Task: estimate the r²SCAN result for Ni5Fe7 (space group #123).
Answer: density 8.37 g/cm³, energy above competing phases 25 meV/atom, cohesive energy 4.73 eV/atom and states at Fermi level 0.70 per eV per atom

Task: estimate the HSE result for HfZnN2 (space group #33).
Answer: volume 13.5 Å³ per atom

Q: What does HSE give for Cr7Ba24TeO48 (space group #8)?
A: The calculated band gap is 1.88 eV.

Task: estimate the r²SCAN result for Mn3VP4 (space group #6) (spin-paired calculation).
Answer: shear modulus 135 GPa and Young's modulus 332 GPa

Q: What does r²SCAN give for Ca7MgV8O16 (space group C2/m)?
A: The formation energy is -2.69 eV per atom.

Q: What does r²SCAN give for Sn3RhSr3 (space group #12)?
A: The bulk modulus is 44 GPa.

Q: What does HSE give for TaMgO4 (space group #2)?
A: The calculated least direct gap is 4.98 eV.

Task: estimate the r2SCANh result for ZnCu16GeB14Se32 (space group #82) (spin-paired calculation).
Answer: formation energy -0.24 eV per atom

Q: What does r²SCAN give for W3B2 (space group #65)?
A: The volume is 11.5 Å³ per atom.

Q: What does GGA-PBEsol give for the (101) facet of MoNbB (space group #63)?
A: The surface energy is 3.21 J/m².

Task: estimate the HSEsol result for AuCa16Si7O32 (space group #8).
Answer: density 3.37 g/cm³ and energy above competing phases 62 meV/atom

Q: What does r2SCAN+rVV10 give for PbAu5 (space group #216)?
A: The volume is 19.8 Å³ per atom.

Task: estimate the HSE result for Ti7BiLa24O48 (space group #8).
Answer: calculated band gap 0.00 eV

Q: What does r²SCAN give for the (11-1) facet of CuNd2Te4 (space group #4)?
A: The surface energy is 0.43 J/m².

Q: What does r²SCAN give for Ir3GaO8 (space group #71)?
A: The density is 10.24 g/cm³, the energy above competing phases is -14 meV/atom, the cohesive energy is 5.08 eV/atom and the states at Fermi level is 0.35 per eV per atom.

Q: What does r²SCAN give for ScTiCN (space group R3m)?
A: The magnetic moment is 0.00 μB per atom.